Within rev-vdW-DF2//r2SCAN+rVV10, tetrakis(dimethylamido)hafnium adsorbed on a full inhibitor layer of octylphosphonic acid (bound by OctPO3H2 → PC8H18O3* + ½ H2; 5.4 per nm²) on bare Cu(111) (1.48 nm² cell) (remark: not checked against measurements) is found to have a molecular adsorption energy (negative if bound) of -0.47 eV. Tris(tert-butoxy)(hydroxy)silane adsorbed on a full inhibitor layer of butanethiol (bound by BuSH → C4H9S* + ½ H2; 6.1 per nm²), less one molecule per cell, on clean (110) surface of tungsten (A = 1.48 nm² per cell) was studied in r2SCAN+rVV10 (remark: not checked against measurements; the reference layer relaxed to a lower form), where its molecular adsorption energy (negative if bound) equals -0.75 eV. Tetrakis(ethylmethylamido)hafnium adsorbed on clean NiAl(110) surface (A = 0.92 nm² per cell) was studied in RPBE//r2SCAN+rVV10 (remark: not checked against measurements; crowded by its periodic images), where its molecular adsorption energy (negative if bound) equals 1.08 eV. Diethylzinc adsorbed on a full inhibitor layer of (dimethylamino)trimethylsilane (bound by SiMe3(NMe2) + H* → SiC3H9* + C2H7N; 2.5 per nm²), less one molecule per cell, on amorphous HfO2 with 6.7 OH per nm² (1.19 nm² cell) was studied in HSE06-D3(BJ)//r2SCAN+rVV10 (remark: not checked against measurements; one patch of a glass that a learned potential made), where its molecular adsorption energy (negative if bound) equals -1.13 eV. Within rev-vdW-DF2//r2SCAN+rVV10, tricarbonyl(trimethylenemethane)ruthenium adsorbed on a full inhibitor layer of phenol (bound by phenol → C6H5O* + ½ H2; 5.6 per nm²) on clean TiN(100) surface (A = 1.78 nm² per cell) (remark: not checked against measurements) is found to have a molecular adsorption energy (negative if bound) of -0.36 eV. Within HSE06-D3(BJ)//r2SCAN+rVV10, Mo(CO)6 adsorbed on a full inhibitor layer of trimethoxy(phenyl)silane (bound by SiPh(OMe)3 + H* → SiC8H11O2* + CH4O; 1.8 per nm²) on amorphous Al2O3 surface with an OH density of 7.2 nm⁻² (A = 1.11 nm² per cell) (remark: not checked against measurements; one patch of a glass that a learned potential made; the slab has a lower form) is found to have a molecular adsorption energy (negative if bound) of -0.62 eV. Within r2SCAN+rVV10, MoO2Cl2 adsorbed on a full inhibitor layer of (dimethylamino)trimethylsilane (bound by SiMe3(NMe2) → SiC5H14N* + ½ H2; 2.0 per nm²), less one molecule per cell, on bare W2N(001) with the tetragonal β-Mo2N structure (A = 1.46 nm² per cell) (remark: not checked against measurements; a better pose may have been missed; its electronic state is in doubt; the slab has a lower form) is found to have a molecular adsorption energy (negative if bound) of -6.07 eV. Within rev-vdW-DF2//r2SCAN+rVV10, bis(cyclopentadienyl)cobalt adsorbed on a full inhibitor layer of butanethiol (bound by BuSH → C4H9S* + ½ H2; 5.7 per nm²) on clean (0001) surface of ruthenium (A = 1.57 nm² per cell) (remark: not checked against measurements) is found to have a molecular adsorption energy (negative if bound) of -0.54 eV.